With WC, we obtain for trigonal Cs3NaMoWO8 (space group P3m1) ((0001) biaxial strain, ε = +0.5%) a calculated direct band gap of 4.720 eV.